BaTiO3 in Amm2 by r2SCAN => effective mass of electrons 0.81 m₀; vs measured: BaTiO3 (P4mm): electron mass 6.5 m_e
Al4B3P7 in Cm, #8, (001) biaxial strain, ε∥ = +1%, ε⊥ = 0 by PBE (remark: doubtful) => effective mass of electrons 0.34 m₀
Sc3In2N5 in R-3m, #166, (0001) biaxial strain, ε∥ = +1.6%, ε⊥ = 0 by PBEsol (remark: doubtful: the differences between the cells may be largely numerical noise or rounding) => effective mass of electrons 0.38 m₀
MgGeN2 in I-42d by LDA => effective mass of electrons 0.25 m₀
HfSnTe2Se2 in C2, #5, +0.75% uniaxial deformation along [100] by GLLB-SC => effective mass of electrons 0.52 m₀
zirconium silicate (ZrSiO4) in P2_1/c, #14 by PBEsol => effective mass of electrons 0.98 m₀
Ba2SrTi3O9 in Cmmm, +3% biaxial strain in the (001) plane, other dimensions held by PBEsol => effective mass of electrons 0.60 m₀
Na3AsSe4 in P-42_1c, #114, (001) biaxial strain, ε∥ = +2.25%, ε⊥ = 0 by PBEsol => effective mass of electrons 0.47 m₀